[r2SCAN] (112) GaTcFe2 surface (space group I4/mmm): electron work function = 4.72 eV
[r2SCAN] (112) Al8NiHf2 surface (space group P4/mmm), spin-paired calculation: electron work function = 4.37 eV
[r2SCAN] (310) CuAl2-type Fe2B surface: electron work function = 4.40 eV [experiment: Fe2B (I4/mcm): work function 3.3 eV]
[r2SCAN] (100) ZnZr2As surface (space group P2_1/m): electron work function = 4.24 eV
[r2SCAN] (101) Mo2ScO6 surface (space group P4_2/mnm): electron work function = 5.26 eV
[r2SCAN] (011) AlAu surface (space group Pnma): electron work function = 4.22 eV
[r2SCAN] ScCu2Si2 (space group I4/mmm), (103) surface: electron work function = 4.50 eV
[r2SCAN] Hf2CoIn (space group C2/m), (20-1) surface, no spin: electron work function = 3.79 eV
[r2SCAN] (11-22) C14 Laves phase Tc2Sc surface: electron work function = 3.87 eV
[r2SCAN] (112) AlFe5Si4 surface (space group P4/mmm), spin-paired calculation: electron work function = 4.84 eV
[r2SCAN] (201) CoMn2B2 surface (space group P4/mbm): electron work function = 4.86 eV
[r2SCAN] (112) Al2Au7Ag surface (space group I4/mmm): electron work function = 4.88 eV